SrAcCrO$_{4}$ (I4mm) was studied in r2SCAN, quasi-harmonic to first order, where its α$_{V}$/3 at 300 K (r2SCAN) equals 9.8 ×10⁻⁶ K⁻¹, its linear thermal expansivity α averaged from 300 K to 1000 K using the r2SCAN meta-GGA equals 11.0 ×10⁻⁶ K⁻¹, its Grüneisen γ (300 K, r²SCAN) equals 1.75 and its isochoric temperature derivative of pressure at 300 K from r2SCAN equals 4.30 MPa/K.

Within r²SCAN, half-Heusler TaRuSb is found to have a phononic thermal conductivity κ$_{ph}$ parallel to the crystallographic a axis at 300 K from the BTE at the r2SCAN level of 22.43 W/mK, a phonon thermal conductivity along b at 300 K from r²SCAN Boltzmann transport calculations of 22.43 W/mK, a c-axis lattice thermal conductivity at 300 K from the Boltzmann transport equation with r2SCAN of 22.43 W/mK, a phonon mean free path at 50% cumulative lattice thermal conductivity at 300 K (BTE, r2SCAN) of 55.3 nm, an isotopically pure average lattice thermal conductivity at 300 K (r2SCAN, BTE) of 22.74 W/mK and a four-phonon (4ph) share of scattering among the phonons responsible for heat transport at 300 K from the Peierls–Boltzmann equation in r2SCAN of 2.6 %.

Gd2S3-type Y2O3 (Pnma) was studied in HSE, where its lattice thermal conductivity along the most conductive direction at 300 K from the Boltzmann transport equation with HSE06 equals 4.28 W/mK.

Within optB86b-vdW, SbTe2 (P-3m1) is found to have a net spin moment of 0.00 μ_B/atom.